Calculated properties

[RPBE] Ar diffusion in the Rh bulk (remark: the same calculation in r2SCAN missed its lab check): energy of the substitutional Ar above the most stable state of Ar there = 0.00 eV, energy of the pair of substitutional Ar and a vacancy on Rh sites above the most stable state of Ar there = 0.38 eV